Calculated properties

- Ba1 Pt2 Sr1 Zn3 (space group Cm): r2SCAN meta-GGA ΔH_f -0.64 eV atom⁻¹
- Ba2 Ca2 Cu1 Zn1 (space group Amm2): DFT (PBEsol) ΔH_f -0.08 eV atom⁻¹